{"formula": "film of La2O3(0001) [P-3m1] on Ta(111) [Im-3m]", "xc": "r²SCAN+rVV10", "remark": "this method missed its lab check", "film's through-thickness static dielectric constant κ": 25.1}